compound & symmetry & system & theory & result \\
\hline
gallium tin sulfide Ga4SnS7 & Pmn21, orthorhombic & - & r²SCAN & bulk modulus 24 GPa \\
GaZrN2 & P4/mmm & - & r²SCAN & density 6.87 g/cm³; energy above competing phases 432 meV/atom; cohesive energy 5.40 eV/atom; states at Fermi level 0.24 per eV per atom \\
Fe6Ga2Al intermetallic & C2/m, monoclinic & - & r²SCAN & shear modulus 57 GPa; Young's modulus 152 GPa \\
ReAlGe & I4mm & - & HSE & calculated band gap 0.59 eV \\
Sc2GeTe4 & C2/m, monoclinic & - & the RPA on the volume (on r2SCAN's orbitals) & volume by the RPA 29.15 Å³ per atom \\
holmium scandium oxide Ho3ScO6 & R-3, rhombohedral & - & r2SCAN+rVV10 & density 7.67 g/cm³; energy above competing phases -7 meV/atom \\
C36 TiCo2 & P63/mmc & - & PBEsol+DMFT at 600 K with a fixed double counting, paramagnetic & paramagnet's gap by DMFT 0.0 eV; mass enhancement by DMFT 1.44; electronic heat capacity coefficient γ by DMFT, per formula unit 16.9 mJ/(mol K²); largest instantaneous local moment along one axis by DMFT 1.64 μB; paramagnet's largest lasting local moment along one axis by DMFT 0.28 μB \\
niobium chromium germanide NbCrGe & P-62m, hexagonal & treated as non-magnetic & r²SCAN & density 8.26 g/cm³; cohesive energy 4.82 eV/atom; states at Fermi level 0.541 per eV per atom \\
cubic double perovskite WMgSr2O6 & - & - & r²SCAN & shear modulus 93.4 GPa; Young's modulus 231 GPa \\
yttrium ruthenium germanide Y2Ru3Ge5 & Ibam, orthorhombic & - & r2SCAN+rVV10 & magnetic moment 0.00 μB/atom \\
yttrium tungsten oxide Y2WO6 & P212121, orthorhombic & - & G0W0 with the Bethe-Salpeter equation (from r2SCAN) & calculated optical gap by G0W0 and the Bethe-Salpeter equation 4.16 eV; energy of the lowest direct exciton by G0W0 and the Bethe-Salpeter equation 4.22 eV; calculated binding energy of the exciton that the optical gap counts 1.12 eV \\
CoAs2O6 & P-31m & - & r2SCAN+U & formation energy -1.44 eV/atom \\
rubidium strontium chloride RbSrCl3 & R-3, rhombohedral & - & r²SCAN & volume 36.3 Å³/atom \\
titanium tin oxide TiSnO4 & P-421m, tetragonal & - & r²SCAN & density 5.67 g/cm³; energy above competing phases 43 meV/atom; cohesive energy 5.77 eV/atom \\
KCa(CO3)F & P-6m2 & - & HSE & calculated band gap 6.17 eV \\
ScAlO3 perovskite & Pnma & - & G0W0 from r2SCAN & least direct gap by G0W0 from r2SCAN 7.85 eV; excess of the least direct gap over the band gap by G0W0 from r2SCAN 0.15 eV \\